- SnCdSe2, sheet: HSE06@PBE (remark: doubtful) electron affinity χ 3.8 eV
- AsNbSe4 (No. 65): AM05 formation energy from the elements -0.2 eV atom⁻¹
- WBiBr (P-6m2): DFT-r2SCAN DOS within ~0.2 eV of EF 0.715 states/eV per atom
- Ga2PAs (No. 115): MACE-MPA-0 (machine-learned potential) atomic volume 22 Å^3/atom